Gd2Si2O7 (P21/c) was studied in r²SCAN, where its V$_{zz}$ at the Gd nucleus equals 20.3 ×10²¹ V/m², its Gd quadrupolar asymmetry parameter η$_{Q}$ equals 0.45, its modulus of the gadolinium nuclear quadrupole coupling e²Qq/h equals 623 MHz, its frequency of the uppermost Gd NQR line equals 322 MHz, its V$_{zz}$ at the Si nucleus equals 1.99 ×10²¹ V/m² and its Si quadrupolar asymmetry parameter η$_{Q}$ equals 0.49. Within r²SCAN, rhombohedral MnNi$_{4}$Ga$_{3}$ (R-3m) is found to have a V$_{zz}$ at the Mn nucleus of 0.11 ×10²¹ V/m², a Mn quadrupolar asymmetry parameter η$_{Q}$ of 0.00, a modulus of the manganese nuclear quadrupole coupling e²Qq/h of 0.892 MHz and a frequency of the uppermost Mn NQR line of 0.268 MHz. Within r²SCAN, rhombohedral Ti$_{2}$CSb (R-3m) is found to have a V$_{zz}$ at the Ti nucleus of 1.71 ×10²¹ V/m², a Ti quadrupolar asymmetry parameter η$_{Q}$ of 0.00, a modulus of the titanium nuclear quadrupole coupling e²Qq/h of 10.2 MHz, a frequency of the uppermost Ti NQR line of 2.19 MHz, a V$_{zz}$ at the C nucleus of 0.23 ×10²¹ V/m² and a C quadrupolar asymmetry parameter η$_{Q}$ of 0.00. Within r²SCAN+rVV10, YMgInCl6 (P-31c) is found to have a V$_{zz}$ at the In nucleus of -0.85 ×10²¹ V/m², an In quadrupolar asymmetry parameter η$_{Q}$ of 0.00, a modulus of the indium nuclear quadrupole coupling e²Qq/h of 15.9 MHz, a frequency of the uppermost In NQR line of 2.65 MHz, a V$_{zz}$ at the Cl nucleus of -4.58 ×10²¹ V/m² and a Cl quadrupolar asymmetry parameter η$_{Q}$ of 0.19. orthorhombic TaRu$_{2}$ (Cmmm) was studied in r²SCAN, where its V$_{zz}$ at the Ta nucleus equals 2.27 ×10²¹ V/m², its Ta quadrupolar asymmetry parameter η$_{Q}$ equals 0.73, its modulus of the tantalum nuclear quadrupole coupling e²Qq/h equals 174 MHz and its frequency of the uppermost Ta NQR line equals 35.2 MHz. Within r²SCAN, tetragonal Y$_{7}$Ni$_{2}$Zn (P4/mbm) is found to have a V$_{zz}$ at the Ni nucleus of 4.64 ×10²¹ V/m², a Ni quadrupolar asymmetry parameter η$_{Q}$ of 0.79, a modulus of the nickel nuclear quadrupole coupling e²Qq/h of 18.2 MHz, a frequency of the uppermost Ni NQR line of 9.99 MHz, a V$_{zz}$ at the Zn nucleus of 0.95 ×10²¹ V/m² and a Zn quadrupolar asymmetry parameter η$_{Q}$ of 0.00. Within r²SCAN, CrSiPO (P4/nmm) is found to have a V$_{zz}$ at the Cr nucleus of 0.92 ×10²¹ V/m², a Cr quadrupolar asymmetry parameter η$_{Q}$ of 0.28, a modulus of the chromium nuclear quadrupole coupling e²Qq/h of 3.32 MHz, a frequency of the uppermost Cr NQR line of 1.68 MHz, a V$_{zz}$ at the Si nucleus of -1.53 ×10²¹ V/m² and a Si quadrupolar asymmetry parameter η$_{Q}$ of 0.15. Within r²SCAN+rVV10, monoclinic AgCuZrTe$_{3}$ (C2/m) is found to have a V$_{zz}$ at the Zr nucleus of -3.32 ×10²¹ V/m², a Zr quadrupolar asymmetry parameter η$_{Q}$ of 0.02, a modulus of the zirconium nuclear quadrupole coupling e²Qq/h of 14.1 MHz and a frequency of the uppermost Zr NQR line of 4.23 MHz. MnUSe4 (P2/m) was studied in r²SCAN+rVV10, where its V$_{zz}$ at the Mn nucleus equals 0.43 ×10²¹ V/m², its Mn quadrupolar asymmetry parameter η$_{Q}$ equals 0.67, its modulus of the manganese nuclear quadrupole coupling e²Qq/h equals 3.47 MHz and its frequency of the uppermost Mn NQR line equals 0.969 MHz. Sr2CaAl (P4/mmm) was studied in r²SCAN, where its V$_{zz}$ at the Sr nucleus equals -0.01 ×10²¹ V/m², its V$_{zz}$ at the Ca nucleus equals 0.41 ×10²¹ V/m², its Ca quadrupolar asymmetry parameter η$_{Q}$ equals 0.00, its modulus of the calcium nuclear quadrupole coupling e²Qq/h equals 0.401 MHz, its frequency of the uppermost Ca NQR line equals 0.086 MHz and its V$_{zz}$ at the Al nucleus equals -0.78 ×10²¹ V/m². triclinic RaGa$_{2}$GeSe$_{6}$ (P1) was studied in r²SCAN+rVV10, where its V$_{zz}$ at the Ra nucleus equals 2.58 ×10²¹ V/m², its Ra quadrupolar asymmetry parameter η$_{Q}$ equals 0.75, its V$_{zz}$ at the Ge nucleus equals 1.11 ×10²¹ V/m², its Ge quadrupolar asymmetry parameter η$_{Q}$ equals 0.54, its modulus of the germanium nuclear quadrupole coupling e²Qq/h equals 5.28 MHz and its frequency of the uppermost Ge NQR line equals 0.859 MHz. Within r²SCAN+rVV10, trigonal CsSrSbCl$_{6}$ (P312) is found to have a V$_{zz}$ at the Cl nucleus of 9.78 ×10²¹ V/m², a Cl quadrupolar asymmetry parameter η$_{Q}$ of 0.24, a modulus of the chlorine nuclear quadrupole coupling e²Qq/h of 19.3 MHz and a frequency of the uppermost Cl NQR line of 9.75 MHz. triclinic CaPO$_{3}$F·2H$_{2}$O (P-1) was studied in r²SCAN+rVV10, where its V$_{zz}$ at the F nucleus equals 16.2 ×10²¹ V/m² and its F quadrupolar asymmetry parameter η$_{Q}$ equals 0.04. Within r²SCAN+rVV10, hexagonal Cs$_{3}$AuO (P6$_{3}$/mmc) is found to have a V$_{zz}$ at the Cs nucleus of 9.94 ×10²¹ V/m², a Cs quadrupolar asymmetry parameter η$_{Q}$ of 0.38, a modulus of the cesium nuclear quadrupole coupling e²Qq/h of 0.824 MHz, a frequency of the uppermost Cs NQR line of 0.174 MHz, a V$_{zz}$ at the O nucleus of -1.54 ×10²¹ V/m² and an O quadrupolar asymmetry parameter η$_{Q}$ of 0.00. TiTa5Nb4 (C2/m) was studied in r²SCAN, where its V$_{zz}$ at the Ti nucleus equals -0.76 ×10²¹ V/m², its Ti quadrupolar asymmetry parameter η$_{Q}$ equals 0.87, its modulus of the titanium nuclear quadrupole coupling e²Qq/h equals 4.54 MHz and its frequency of the uppermost Ti NQR line equals 0.895 MHz. Within r²SCAN+rVV10, monoclinic C$_{10}$H$_{8}$N$_{4}$O$_{3}$S (P2$_{1}$) is found to have a V$_{zz}$ at the S nucleus of -3.12 ×10²¹ V/m², a S quadrupolar asymmetry parameter η$_{Q}$ of 0.94, a modulus of the sulfur nuclear quadrupole coupling e²Qq/h of 5.23 MHz and a frequency of the uppermost S NQR line of 2.97 MHz. tetragonal Ca$_{4}$SiP (I4$_{1}$/amd) was studied in r²SCAN, where its V$_{zz}$ at the P nucleus equals 0.22 ×10²¹ V/m² and its P quadrupolar asymmetry parameter η$_{Q}$ equals 0.00. orthorhombic Sc$_{3}$CoCu (Fmmm) was studied in r²SCAN, where its V$_{zz}$ at the Co nucleus equals -1.55 ×10²¹ V/m², its Co quadrupolar asymmetry parameter η$_{Q}$ equals 0.46, its modulus of the cobalt nuclear quadrupole coupling e²Qq/h equals 15.8 MHz, its frequency of the uppermost Co NQR line equals 3.31 MHz, its V$_{zz}$ at the Cu nucleus equals 1.18 ×10²¹ V/m² and its Cu quadrupolar asymmetry parameter η$_{Q}$ equals 0.88. trigonal LiPbLaCl$_{6}$ (P-31c) was studied in r²SCAN+rVV10, where its V$_{zz}$ at the La nucleus equals 4.47 ×10²¹ V/m², its La quadrupolar asymmetry parameter η$_{Q}$ equals 0.00, its modulus of the lanthanum nuclear quadrupole coupling e²Qq/h equals 22.3 MHz, its frequency of the uppermost La NQR line equals 4.78 MHz, its V$_{zz}$ at the Cl nucleus equals 5.60 ×10²¹ V/m² and its Cl quadrupolar asymmetry parameter η$_{Q}$ equals 0.69. K2CeBr4Cl2 (C2/m) was studied in r²SCAN+rVV10, where its V$_{zz}$ at the Br nucleus equals 5.09 ×10²¹ V/m², its Br quadrupolar asymmetry parameter η$_{Q}$ equals 0.65, its modulus of the bromine nuclear quadrupole coupling e²Qq/h equals 38.0 MHz, its frequency of the uppermost Br NQR line equals 20.3 MHz, its V$_{zz}$ at the Cl nucleus equals 2.11 ×10²¹ V/m² and its Cl quadrupolar asymmetry parameter η$_{Q}$ equals 0.49. rhombohedral Cs$_{2}$CrTe$_{3}$O$_{12}$ (R-3m) was studied in r²SCAN, where its V$_{zz}$ at the Cs nucleus equals 0.94 ×10²¹ V/m², its Cs quadrupolar asymmetry parameter η$_{Q}$ equals 0.05, its modulus of the cesium nuclear quadrupole coupling e²Qq/h equals 0.078 MHz, its frequency of the uppermost Cs NQR line equals 0.017 MHz, its V$_{zz}$ at the Cr nucleus equals -7.27 ×10²¹ V/m² and its Cr quadrupolar asymmetry parameter η$_{Q}$ equals 0.65. Within r²SCAN+rVV10, rhombohedral Ta$_{3}$NbMoS$_{10}$ (R3m) is found to have a V$_{zz}$ at the Nb nucleus of -7.95 ×10²¹ V/m², a Nb quadrupolar asymmetry parameter η$_{Q}$ of 0.08, a modulus of the niobium nuclear quadrupole coupling e²Qq/h of 61.5 MHz, a frequency of the uppermost Nb NQR line of 10.2 MHz, a V$_{zz}$ at the Mo nucleus of -8.71 ×10²¹ V/m² and a Mo quadrupolar asymmetry parameter η$_{Q}$ of 0.00. BaMgZn2In2 (P-3m1) was studied in r²SCAN, where its V$_{zz}$ at the Ba nucleus equals -2.11 ×10²¹ V/m², its Ba quadrupolar asymmetry parameter η$_{Q}$ equals 0.00, its modulus of the barium nuclear quadrupole coupling e²Qq/h equals 12.0 MHz, its frequency of the uppermost Ba NQR line equals 6.02 MHz, its V$_{zz}$ at the Mg nucleus equals -0.02 ×10²¹ V/m² and its V$_{zz}$ at the Zn nucleus equals 4.09 ×10²¹ V/m². Sc4Ru2CuSn (R-3m) was studied in r²SCAN, where its V$_{zz}$ at the Ru nucleus equals -0.12 ×10²¹ V/m², its Ru quadrupolar asymmetry parameter η$_{Q}$ equals 0.00, its modulus of the ruthenium nuclear quadrupole coupling e²Qq/h equals 1.37 MHz, its frequency of the uppermost Ru NQR line equals 0.411 MHz, its V$_{zz}$ at the Cu nucleus equals 0.69 ×10²¹ V/m² and its Cu quadrupolar asymmetry parameter η$_{Q}$ equals 0.00.